DFT results

La1 Mg1 Ni4 (space group #216), (001) biaxial strain, ε = -1.5% by PET-OMAD-S (machine-learned potential) -> energy relative to the unstrained cell 3.179 meV/atom, mean in-plane stress, positive in tension -2.405 GPa
chromium(II) sulfide (space group #194), (0001) in-plane biaxial strain of +2.4%, no out-of-plane cell relaxation by LDA -> energy relative to the unstrained cell 5.309 meV/atom, mean in-plane stress, positive in tension 3.258 GPa
AuAgS4 (space group P2/c), +3% biaxial strain in the (001) plane, other dimensions held by PET-OMat-S (machine-learned potential) -> energy relative to the unstrained cell 8.053 meV/atom, mean in-plane stress, positive in tension 1.830 GPa
As2 Sc3 Se1 (space group #194), [0001] axis strained uniaxially by +3% by PET-OMat-S (machine-learned potential) -> energy relative to the unstrained cell 6.048 meV/atom, uniaxial stress, positive in tension 3.128 GPa
Co1 Fe1 Ir2 (space group #59), (001) biaxial strain, ε = +1% by SevenNet-0 (machine-learned potential) -> energy relative to the unstrained cell 2.378 meV/atom, mean in-plane stress, positive in tension 2.940 GPa
Cu6 Sn1 (space group #166), (10-10) biaxial strain, ε = +2.25% by GFN1-xTB (tight binding) -> energy relative to the unstrained cell 3.023 meV/atom, mean in-plane stress, positive in tension 1.565 GPa
silver aluminum sulfide (space group #156), [11-20] axis strained uniaxially by +0.5% by r2SCAN -> energy relative to the unstrained cell 0.142 meV/atom, uniaxial stress, positive in tension 0.545 GPa
PbSnSe2 (space group Amm2), +2% uniaxial strain along [010], other dimensions held by r2SCAN+rVV10 -> energy relative to the unstrained cell 2.768 meV/atom, uniaxial stress, positive in tension 1.633 GPa
HfTi4N5 (space group Immm), +1% uniaxial strain along [010], other dimensions held by PET-OMat-S (machine-learned potential) -> energy relative to the unstrained cell 1.550 meV/atom, uniaxial stress, positive in tension 4.867 GPa
S2 Se4 W3 (space group #156), [11-20] axis strained uniaxially by +1.5% by r2SCAN+rVV10 -> energy relative to the unstrained cell 2.742 meV/atom, uniaxial stress, positive in tension 2.871 GPa
Mg2 S4 Sn1 (space group #121), (100) biaxial strain, ε = +2.4% by SevenNet-0 (machine-learned potential) -> energy relative to the unstrained cell 3.539 meV/atom, mean in-plane stress, positive in tension 0.880 GPa
2H-strontium nickelate, (11-20) biaxial strain, ε = +1.6% by PET-MAD-S 1.6 (machine-learned potential) -> energy relative to the unstrained cell 4.865 meV/atom, mean in-plane stress, positive in tension 3.933 GPa
F1 Mg6 N1 Si1 Sn1 (space group #216), [111] axis strained uniaxially by -1.6% by PET-MAD-S 1.6 (machine-learned potential) -> energy relative to the unstrained cell 1.508 meV/atom, uniaxial stress, positive in tension -1.859 GPa
Pb2Se3 (space group R-3c), -0.5% biaxial strain in the (0001) plane by GFN1-xTB (tight binding) -> energy relative to the unstrained cell 0.196 meV/atom, mean in-plane stress, positive in tension -0.354 GPa
TaMoNiAl (space group F-43m), +0.75% uniaxial strain along [001] by SevenNet-0 (machine-learned potential) -> energy relative to the unstrained cell 0.127 meV/atom, uniaxial stress, positive in tension 0.356 GPa
Ba2 O9 Pb1 Zr3 (space group #5), (100) biaxial strain, ε = +3.6% by PET-OMat-S+D3(BJ) (machine-learned potential) -> energy relative to the unstrained cell 28.26 meV/atom, mean in-plane stress, positive in tension 7.742 GPa
wurtzite cadmium telluride (space group #186), (10-10) biaxial strain, ε = +1.6% by MACE-MPA-0+D3(BJ) (machine-learned potential) -> energy relative to the unstrained cell 2.846 meV/atom, mean in-plane stress, positive in tension 0.819 GPa
Ni2AgCu5 (space group C2/m), +1% biaxial strain in the (010) plane by PBEsol (remark: doubtful) -> energy relative to the unstrained cell 1.958 meV/atom
B1 cadmium oxide, +2.25% [001] uniaxial strain, lateral dimensions fixed by LDA -> energy relative to the unstrained cell 4.065 meV/atom, uniaxial stress, positive in tension 4.690 GPa
tetragonal BaCu2S2, [110] axis strained uniaxially by +0.75% by PET-MAD-S 1.6 (machine-learned potential) -> energy relative to the unstrained cell 0.259 meV/atom, uniaxial stress, positive in tension 0.552 GPa
C2 N4 Si1 (space group #224), (001) biaxial strain, ε = +1% by vdW-DF2 -> energy relative to the unstrained cell -0.240 meV/atom, mean in-plane stress, positive in tension -0.158 GPa
Ge1 N2 Ti4 (space group #63), [100] axis strained uniaxially by +3% by PET-OMat-S (machine-learned potential) -> energy relative to the unstrained cell 5.413 meV/atom, uniaxial stress, positive in tension 4.994 GPa
Sc5In4Ge (space group P4/mmm), +3% biaxial strain in the (110) plane by PET-OMat-S (machine-learned potential) -> energy relative to the unstrained cell 11.53 meV/atom, mean in-plane stress, positive in tension 2.660 GPa
MnFe2Si (space group Fm-3m), -1.5% biaxial strain in the (001) plane by MACE-MPA-0 (machine-learned potential) -> energy relative to the unstrained cell 4.361 meV/atom, mean in-plane stress, positive in tension -4.262 GPa
Nb10 Pb7 (space group #162), (0001) biaxial strain, ε = -2.4% by PET-MAD-S 1.6 (machine-learned potential) -> energy relative to the unstrained cell 16.12 meV/atom, mean in-plane stress, positive in tension -5.044 GPa
Bi1 Pb1 Rb1 (space group #186), (11-20) biaxial strain, ε = +1% by PBEsol -> energy relative to the unstrained cell 0.734 meV/atom, mean in-plane stress, positive in tension 0.296 GPa
S2 Sc3 Se2 (space group #12), [010] axis strained uniaxially by -2% by PET-OMat-S (machine-learned potential) -> energy relative to the unstrained cell 2.632 meV/atom, uniaxial stress, positive in tension -1.849 GPa
Ag2 La1 O4 (space group #88), (001) biaxial strain, ε = -0.75% by r2SCAN -> energy relative to the unstrained cell 1.021 meV/atom, mean in-plane stress, positive in tension -1.357 GPa
Cu1 Zn7 (space group #69), (010) biaxial strain, ε = -4.5% by r2SCAN -> energy relative to the unstrained cell 29.05 meV/atom, mean in-plane stress, positive in tension -8.982 GPa
tin monosulfide (space group #44), [001] axis strained uniaxially by -1% by vdW-DF3-opt1 -> energy relative to the unstrained cell 0.499 meV/atom, uniaxial stress, positive in tension -0.636 GPa
Cu1 Ti3 (space group #221), (110) biaxial strain, ε = +1% by SevenNet-0 (machine-learned potential) -> energy relative to the unstrained cell 1.212 meV/atom, mean in-plane stress, positive in tension 1.238 GPa
rock-salt tin selenide (space group #225), (111) in-plane biaxial strain of +2.25%, no out-of-plane cell relaxation by rMS-RPBEl -> energy relative to the unstrained cell 9.379 meV/atom, mean in-plane stress, positive in tension 2.339 GPa